First-principles data

α-cristobalite SiO2(101) with 4.9 single silanols per nm², surface O atom (bonded to Si, and to Ru of the adsorbate; 0.4 Å below the adsorbate-free surface's top heavy atom) beside the adsorbed product of the step O-Ru(C5H5)* + HCOOH → O-Ru(O2CH)* + CpH (earlier: RuCp2 binds at O-H and loses Cp as CpH), coverage 0.61 per nm² by HSE06 ΔSCF on r²SCAN+rVV10 geometries (remark: its lab check passed, but had no case like this; the product may have lower forms) => O 1s core-level binding energy (CLBE, from the surface's pre-adsorption vacuum level, aligned to one measured peak) 536.36 eV, oxygen 1s core-electron binding energy shift (ΔCEBE) from the same level in the substrate -1.59 eV
amorphous HfO2 with 6.7 OH per nm², surface O atom (bonded to H and Hf, and to Al of the adsorbate; level with the adsorbate-free surface's top heavy atom) beside the adsorbed product of the step O-H* + AlCl3 → O-AlCl2* + HCl, coverage 0.84 per nm² by r²SCAN ΔSCF on r²SCAN+rVV10 geometries (remark: its lab check passed, but had no case like this; one small patch, and a learned potential made the glass; the product may have lower forms) => O 1s core-level binding energy (CLBE, from the surface's pre-adsorption vacuum level, aligned to one measured peak) 537.38 eV, oxygen 1s core-electron binding energy shift (ΔCEBE) from the same level in the substrate 3.03 eV, O 1s XPS shift due to initial-state effects, measured from the substrate's own peak 1.41 eV, final-state component of the O 1s CLS (referenced to the substrate line) 1.62 eV